Simulation summary

Within r2SCAN+rVV10, a surface Si atom (bonded to 3 O, and to Si of the adsorbate; 3.3 Å below the adsorbate-free surface's top heavy atom) beside reacted SiCl2 (inserted into a surface Si-O bond) on amorphous SiO2 surface with OH at an areal density of 4.1 nm⁻² (coverage 0.69 per nm²) (remark: one small patch, and a learned potential made the glass; the surface is metastable, as it has a lower form; other products may be lower) is found to have a min. Si-O bond distance of 1.62 angstrom, a longest Si–O bond of 1.63 angstrom and a Si–Si bond distance to the adsorbed species of 2.40 angstrom.